Computed values

mono-Cl-terminated Si(100)-(2×1) (one Cl bonded to each dimer atom), etch step (*Ge)2(*SiCl)SiCl + Cl(g) → (*Ge)(*SiCl)SiCl2 + *Ge• (Cl• breaking the Si-Ge back bond, from the Si side; Ge in place of two of the site's Si neighbours), surface area of 1.18 nm² per cell by r2SCAN+rVV10 (remark: its electronic state is in doubt; without the halogen atom's spin-orbit coupling) → ΔZPE of reaction (separated reactants → product) 0.03 eV
Si0.5Ge0.5(100)(2×1) with two H per dimer (one on each atom), etch step (*Si)GeF3 + HF(g) + H2O(g) → *SiH + GeF4(g) + H2O(g) (HF breaking the last Ge-Si back bond, with H2O as the proton's relay; once the site has reacted with 2 HF), at the germanium atom originally bound to fluorine at 1.73, 1.75 and 1.75 Å and to silicon at 2.39 Å, with the 2.39 Å bond being cleaved, 1.22 nm² slab model by r2SCAN+rVV10 (remark: may include the relief of strain in an etched pit; one random arrangement of the alloy) → ΔZPE of reaction (isolated reactants to isolated products) 0.00 eV
hydroxylated bixbyite In2O3(111), with 3.4 bridging OH per nm², reaction O-H* + SiCl4 → O-SiCl3* + HCl (first ligand exchange), in-plane supercell area of 1.78 nm² by r2SCAN+rVV10 → ΔZPE (separated reactants → separated products) -0.10 eV
a-Al3O3N, reaction Al-O + HCl → Al-Cl + H-O of one molecule with one Al-O bond, for a single 1.81 Å bond selected for its low transition-state energy, attacked Al coordinated by 4 O and 1 N, leaving O by 3 Al at 102° and 130° to that bond by r2SCAN+rVV10 (remark: a learned potential made the glass; other bonds change too; the molecule falls apart with no barrier; the attacked bond doesn't fully break) → zero-point contribution to the energy of reaction (referenced to the isolated molecule and pristine glass) 0.17 eV
a-Ta3N5, reaction Ta-N + H2 → Ta-H + H-N of one molecule with one Ta-N bond, at one 2.2 Å bond selected for low transition-state and product energies, attacked Ta coordinated by 6 N, leaving N by 3 Ta, Ta–N–Ta angles of 94° and 172° to the breaking bond by r2SCAN+rVV10 (remark: a learned potential made the glass; other bonds change too; the attacked bond doesn't fully break) → zero-point contribution to the energy of reaction (referenced to the isolated molecule and pristine glass) 0.26 eV
a-La2Hf2O7, reaction Hf-O + H2O → Hf-OH + H-O of one molecule with one Hf-O bond, for cleavage of an individual 2.03 Å Hf–O bond chosen for a low-lying transition state, target Hf bearing 6 O, departing O shared by 1 Hf and 3 La at 87°, 95° and 96° to that bond by r2SCAN+rVV10 (remark: a learned potential made the glass; other bonds change too; the molecule falls apart with no barrier; the attacked bond doesn't fully break; the energy may include a settling of the glass) → zero-point contribution to the energy of reaction (referenced to the isolated molecule and pristine glass) 0.12 eV
slab of Ge(111) whose top-layer atoms are each capped with one F, etch step H(g) → H (on the site's neighbour Ge), with the surface's Ge-Ge parted (the first reaction of H• near the Ge-Ge back bond of (*Ge)3GeF), simulation cell of 1.25 nm² by r2SCAN+rVV10 (remark: a state is metallic, and so sensitive to the k-mesh; a structure isn't fully relaxed) → ΔZPE of reaction, from isolated reactants to product 0.18 eV
pristine (110) facet of rutile-phase GeO2, etch step *GeCl + HCl(g) → *GeCl-Cl + H (on 1 O) (HCl splitting its H-Cl bond; once the site has reacted with 1 HCl), simulation cell of 1.07 nm² by r2SCAN+rVV10 (remark: other bonds change too; sensitive to the slab's thickness) → ΔZPE of reaction, from isolated reactants to product 0.17 eV
amorphous La2Si2O7, reaction Si-O + HBr → Si-Br + H-O of one molecule with one Si-O bond, at one 1.7 Å bond picked for a low product, with the attacked Si bonded to 4 O, and the leaving O to 2 Si at an angle of 140° to the bond by r2SCAN+rVV10 (remark: a learned potential made the glass; other bonds change too; the molecule splits at another bond first) → zero-point contribution to the energy of reaction (referenced to the isolated molecule and pristine glass) 0.13 eV